Calculated properties

A Ga atom (bonded to 3 N at 1.87 to 1.89 Å; 6.6 Å from the defect's centre; 1.0 Å into the GaN from the interface at the Ga face (0001) of GaN) at an O vacancy with added H (charge +3; 1.6 Å into the amorphous SiO2 from the interface at the Ga face (0001) of GaN) in a stack of polar-oriented GaN with SiO2 overlayers was studied in r²SCAN ΔSCF on HSE06 geometries (remark: atoms' shifts narrowly missed their lab check; one small model of the interface; atoms move off their sites; the passivant doesn't stay bonded at the defect), where its Ga 2p core-level shift relative to the mean binding energy inside defect-free GaN equals 1.85 eV. Within LAK ΔSCF on r²SCAN geometries, a Ga atom (with a share of the trapped electrons; neighbours O at 1.87, 1.87 and 1.92 Å; nearest metal Ga at 2.33 Å; 2.49 Å from the defect) at interstitial H (charge -1; as a hydroxyl; nearest metals Ga at 2.5 Å, Ga at 2.5 Å, Ga at 2.8 Å, Ga at 2.9 Å and Ga at 3.1 Å) in glassy Ga2O3 (remark: not checked against measurements; a learned potential made the glass; metals trap two of the electrons; without the cell's charged background, about 0.2 eV higher per unit of positive charge) is found to have a Ga 2p core-level binding energy shift relative to the Ga average in the defect-free film of -0.69 eV. A Ga atom (bonded to 4 O at 1.78 to 1.96 Å; bonded to the added O; 5.4 Å into the amorphous InGaZnO4 from the interface) at interstitial O (charge +1; spin moment 1 μB; 5.5 Å into the amorphous InGaZnO4 from the interface) in a stack of a-Al2O3 on a-InGaZnO4 was studied in HSE06 ΔSCF (remark: atoms' shifts narrowly missed their lab check; one small model of the interface; the mean of any spin-split line; includes a wider rearrangement of the stack), where its Ga 2p BE shift vs. the same atom without the defect equals 0.60 eV. Within HSE06 ΔSCF on r²SCAN geometries, a Ga atom (neighbours O at 1.87, 1.89, 1.90, 1.91 and 2.34 Å; nearest metal Ga at 2.86 Å) in amorphous oxide of In and Ga in the atomic ratio 1:2 (defect-free, quenched sample 5) (remark: not checked against measurements; a learned potential made the glass) is found to have a Ga 2p core-level binding energy shift relative to the Ga average in the defect-free film of 0.12 eV. A Ga atom (bonded to 1 H at 1.80 Å and 4 N at 1.98 to 2.03 Å; bonded to the added H; 4.0 Å into the GaN from the interface at the N face (000-1) of GaN) at interstitial H (charge -1; 4.7 Å into the GaN from the interface at the N face (000-1) of GaN) in a stack of Si3N4 on the polar faces of GaN was studied in r²SCAN ΔSCF on HSE06 geometries (remark: atoms' shifts narrowly missed their lab check; one small model of the interface), where its Ga 2p core-level shift relative to the mean binding energy inside defect-free GaN equals -0.61 eV. A Ga atom (with a share of the trapped electrons; neighbours O at 1.98, 1.98 and 2.12 Å; nearest metal Ga at 3.11 Å; 2.49 Å from the defect) at interstitial H (charge -1; as a hydroxyl; nearest metals Zn at 2.5 Å, Ga at 2.5 Å, Zn at 2.6 Å, Ga at 2.7 Å and Zn at 2.8 Å) in amorphous Ga-Zn oxide (Ga:Zn = 1:2) was studied in r²SCAN ΔSCF (remark: not checked against measurements; a learned potential made the glass; it may ionize in a larger cell; metals trap two of the electrons, and in HSE06 such forms are almost never as stable as charge +1; without the cell's charged background, about 0.2 eV higher per unit of positive charge), where its Ga 2p core-level binding energy shift relative to the Ga average in the defect-free film equals -1.11 eV. Within HSE06 ΔSCF on r²SCAN geometries, C on O's site next to Ga on Hf's site in HfZrO4 [Pc] (polar orthorhombic phase, Hf and Zr in alternate (001) planes, charge -3, on the O site with 2 Hf at 2.12 to 2.24 Å and 2 Zr at 2.15 to 2.26 Å, atom: Ga with 1 C at 1.94 Å and 4 O at 1.94 to 2.44 Å, part of the defect) (remark: such values missed their lab check, which had only other elements) is found to have a Ga 2p BE shift referenced to the gallium-on-hafnium defect with charge -1 of -1.13 eV. A Ga atom (neighbours O at 1.87, 1.93, 1.94 and 1.95 Å; H at 1.78 Å; nearest metal Ga at 3.02 Å; 1.78 Å from the defect) at an O vacancy holding two H (charge 0; as two H on metals; the missing O was bonded to 2 In, 1 Ga and 1 Zn; nearest metals Zn at 1.7 Å, Ga at 2.0 Å, In at 2.8 Å, In at 2.8 Å and In at 3.2 Å) in non-crystalline In–Ga–Zn oxide with [In]:[Ga]:[Zn] = 3:2:1 was studied in LAK ΔSCF on r²SCAN geometries (remark: not checked against measurements; a learned potential made the glass; includes a lasting rearrangement of the glass), where its Ga 2p core-level binding energy shift relative to the Ga average in the defect-free film equals -0.17 eV. A Ga atom (with a share of the trapped electrons; neighbours O at 1.89, 1.89 and 1.92 Å; nearest metal Ga at 2.51 Å; 1.46 Å from the defect) at an O vacancy (charge 0; the missing O was bonded to 2 Ga and 1 Zn; nearest metals Ga at 1.5 Å, Ga at 1.6 Å, Zn at 3.3 Å, Ga at 3.3 Å and Ga at 3.5 Å) in amorphous oxide of Ga and Zn in the atomic ratio 2:1 was studied in LAK ΔSCF on r²SCAN geometries (remark: not checked against measurements; a learned potential made the glass), where its Ga 2p core-level binding energy shift relative to the Ga average in the defect-free film equals -0.67 eV. Within r²SCAN ΔSCF, a Ga atom (with a share of the trapped electrons; neighbours O at 1.85, 1.89 and 1.92 Å; nearest metal Ga at 2.49 Å; 1.52 Å from the defect) at an O vacancy (charge 0; the missing O was bonded to 3 Ga; nearest metals Ga at 1.5 Å, Ga at 1.5 Å, Ga at 2.0 Å, Ga at 3.2 Å and Zn at 3.3 Å) in amorphous oxide of Ga and Zn in the atomic ratio 5:1 (remark: not checked against measurements; a learned potential made the glass) is found to have a Ga 2p core-level binding energy shift relative to the Ga average in the defect-free film of -0.72 eV. Within r²SCAN ΔSCF, Cd_Ga in zinc-blende GaP [F-43m, no. 216] (charge -1, atom: Ga with 4 P at 2.32 to 2.37 Å, 3.9 Å from the defect) (remark: such values missed their lab check, which had only other elements; one k-point can split like atoms by about 0.3 eV) is found to have an EB(Ga 2p) − EB(Ga 2p, perfect crystal) of -0.34 eV, an initial-state Ga 2p binding-energy shift with respect to the pristine crystal of -0.34 eV and a final-state relaxation contribution to the Ga 2p BE shift from the perfect-lattice value of 0.00 eV. A Ga atom (with a share of the trapped electrons; neighbours O at 1.85, 1.88 and 1.89 Å; nearest metal Ga at 2.47 Å; 1.59 Å from the defect) at an O vacancy (charge 0; the missing O was bonded to 1 In and 2 Ga; nearest metals Ga at 1.6 Å, Ga at 1.6 Å, In at 2.9 Å, Ga at 3.1 Å and Zn at 3.1 Å) in non-crystalline In–Ga–Zn oxide with [In]:[Ga]:[Zn] = 1:2:1 was studied in LAK ΔSCF on r²SCAN geometries (remark: not checked against measurements; a learned potential made the glass), where its Ga 2p core-level binding energy shift relative to the Ga average in the defect-free film equals -0.70 eV.